Computed values

When orthorhombic PbHfO3 (Pbam) is calculated with optB88-vdW, the ΔHf is -2.79 eV per atom.